Simulation summary

At the LDA on r²SCAN+rVV10 geometries level, a 180° domain wall on the (010) plane of Pca2_1 Hf0.5Zr0.5O2 (with the tetragonal pattern reversed and the polar layers in register, which is locally Pbca, cations ordered in planes that alternate along a) (remark: not checked against measurements) shows a domain wall formation energy (DWE) of -33.1 mJ/m² and a barrier for the whole domain wall to move one step, with oxygen crossing the cation plane of 220.3 mJ/m². At the r²SCAN+rVV10 level, a 180° domain wall on the (010) plane of Pca2_1 ZrO2 (at +2% equibiaxial strain across the polar axis, tetragonal pattern retained and polar layers in register) (remark: not checked against measurements) shows a domain wall formation energy (DWE) of 241.3 mJ/m², a rigid-wall hopping barrier for one step, O staying in its cation tetrahedron of 21.4 mJ/m², a critical field for rigid domain-wall motion at 0 K with oxygen remaining in its cation tetrahedron of 1.8 MV/cm, a ΔP across the domain wall with O confined to its cation tetrahedron of 91.0 μC cm⁻² and an expansion normal to the domain wall of 9 pm. At the LDA on r²SCAN+rVV10 geometries level, the 180° domain wall on (100) in polar orthorhombic (Pca21) HfO2 (with the tetragonal pattern kept and the polar layers shifted by half a cell, strained across the polar axis by -1.5% along a and 0% along b) (remark: not checked against measurements) shows a domain wall formation energy (DWE) of 539.9 mJ/m² and a rigid-wall hopping barrier for one step, O staying in its cation tetrahedron of 10.0 mJ/m².